First-principles data

Within r²SCAN+D4, Sr2CuO3 (space group Immm) is found to have a density of states within about 0.2 eV of the Fermi level of 0.115 states/eV per atom.
Within HSE, GaAlBAs3 (space group C2221) is found to have a calculated smallest direct gap of 1.937 eV.
Within HSE, TiSiCSn (space group R3m, no. 160) is found to have a net moment of 0.5 μB/atom.
Within GGA-PBEsol, the barium lanthanum cobalt oxide BaLaCoO4 (space group I4mm, no. 107) is found to have a net moment of 0.4 μB/atom.
Within GGA-PBEsol, intermetallic Co3Ag2Cu (space group C2/m, no. 12) is found to have a mean distance from the Cu site to its 12 nearest neighbours of 2.708 Å.
Within r²SCAN, TlHSiF6 (space group P1, no. 1) is found to have a mean electron mass of 0.82 m_e.
intermetallic CaAgZn2 (space group R3m, no. 160) was studied in GGA-PBEsol, where its lowest optical phonon at the zone centre (negative if imaginary) equals 53.89 cm⁻¹, its resistivity from phonons at 300 K (in the basal plane) equals 12.51 μΩ cm, its resistivity from phonons at 300 K (along c) equals 33.87 μΩ cm, its electron-phonon coupling constant λ equals 0.649 and its electrons' mean free path at 300 K equals 6.744 nm.
GaAl2InPAs3 (space group Pm, no. 6) was studied in GGA-PBEsol (remark: doubtful), where its mean electronic relative permittivity equals 11.02 and its long-wavelength refractive index (mean over directions) equals 3.320.
Within SOGGA11, the vanadium gallium carbide V3GaC2 (space group P6_3/mmc, no. 194) is found to have an energy of formation of -0.7 eV/atom.
beta-SrCN2 (space group R-3m, no. 166) (at 6 GPa) was studied in HSE, where its calculated smallest direct gap equals 5.490 eV.
InLiSn (space group F-43m) was studied in r²SCAN+rVV10, where its energy of formation equals -0.1 eV/atom.
Within GGA-PBEsol, ordered Cd0.5Zn0.5S (space group P6_3mc, no. 186) (remark: without LO-TO splitting) is found to have a top optical phonon of 339 cm-1.
Ti4CoAg (space group P4/mmm) was studied in SevenNet-l3i5 (machine-learned potential), where its volume equals 16 Å³/atom.
the sodium gallium selenide NaGaSe2 (space group P-3m1, no. 164) was studied in BEEF-vdW, where its volume equals 23 Å³/atom.
Within HSE, the silver copper gallium oxide AgCuGa2O4 (space group P-6m2, no. 187) (at 3 GPa) is found to have a change in volume of -1.823 %.
Within PET-OMat-S (machine-learned potential), the cadmium mercury zinc telluride CdHg3ZnTe5 (space group R3m, no. 160) is found to have a lowest optical phonon at the zone centre (negative if imaginary) of 18.64 cm⁻¹, a mean lattice thermal conductivity at 300 K of 1.184 W/(m K), a lattice thermal conductivity across the c axis at 300 K of 1.284 W/(m K) and a mean lattice thermal conductivity at 300 K with a single isotope of each element of 1.189 W/(m K).
NbWS2Te2 (space group P3m1, no. 156) was studied in rVV10 (remark: without LO-TO splitting), where its top optical phonon equals 354 cm-1.
Within MACE-MPA-0 (machine-learned potential), Cs2TaOBr5 (space group I4mm, no. 107) is found to have an energy of formation of -1.8 eV/atom.
Within rMS-RPBEl, intermetallic Sc3In2Al (space group P4/mmm, no. 123) is found to have a volume of 22 Å³/atom.
the calcium strontium gallium silicide CaSrGaSi (space group Amm2, no. 38) was studied in r²SCAN, where its density equals 3.429 g/cm³, its mean distance to the nearest neighbour equals 2.878 Å, its lattice constant a equals 4.155 Å, its lattice constant b equals 4.570 Å, its lattice constant c equals 11.50 Å and its mean distance from the Sr site to its 7 nearest neighbours equals 3.272 Å.
the strontium calcium selenide Sr2CaSe3 (space group P-3m1, no. 164) was studied in GW (G0W0@PBE), where its calculated smallest direct gap equals 4.277 eV.
the cadmium mercury zinc sulfide CdHgZn2S4 (space group I-42m, no. 121) was studied in PET-OMat-S (machine-learned potential), where its volume equals 23 Å³/atom.
MgGeO3 ilmenite (-1.5% (10-10) biaxial strain) was studied in MACE-MPA-0+D3(BJ) (machine-learned potential), where its energy relative to the unstrained cell equals 4.821 meV/atom and its mean in-plane stress, positive in tension equals -5.333 GPa.
Within GGA-PBEsol, intermetallic WCu5 (space group C2/m, no. 12) is found to have a density of states within about 0.2 eV of the Fermi level of 0.700 states/eV per atom.